- rock salt gallium nitride: PBE density 7.149 g/cm³, mean distance to the nearest neighbour 2.134 Å, lattice constant a 4.269 Å, mean distance from the Ga site to its 6 nearest neighbours 2.134 Å; vs observed: GaN (zincblende, wurtzite): density = 6.1 g/cm³ (300 K)
- B1 lithium chloride: PBE density 2.061 g/cm³, mean distance to the nearest neighbour 2.575 Å, lattice constant a 5.151 Å, mean distance from the Li site to its 6 nearest neighbours 2.575 Å; vs observed: density = 2.068 g/cm³ (rock salt, 295 K, X-ray density), a = 5.13 Å (cF8)
- Pb₅STe₄ (R3m, no. 160): PBE density 5.925 g/cm³, mean distance to the nearest neighbour 3.017 Å, lattice constant a 4.486 Å, lattice constant c 76.16 Å, mean distance from the Pb site to its 4 nearest neighbours 3.148 Å
- GaAl₂As₂P (P3m1, no. 156): r2SCAN density 3.825 g/cm³, mean distance to the nearest neighbour 2.413 Å, lattice constant a 3.965 Å, lattice constant c 9.708 Å, mean distance from the P site to its 4 nearest neighbours 2.400 Å